Compound; Symmetry; Theory; Remark; Mixing enthalpy with respect to Fm-3m CsF and Fm-3m CsI [meV atom⁻¹]
Cs4I3F; Pm-3m, No. 221; DFT-PBEsol; doubtful: the cell and its end members may not have kept one structure; 130.6